Calculated properties

Calculations on the reaction Ru(Me-amd)* → Ru(CH3NC(CH2)NCH3)* + H* on Ru(10-11) (Me-amd: N,N'-dimethylacetamidinate) with RPBE//rev-vdW-DF2 (remark: this method puts whole depositions too far uphill) yield a reaction energy at infinite separation of the adsorbed species of -0.34 eV.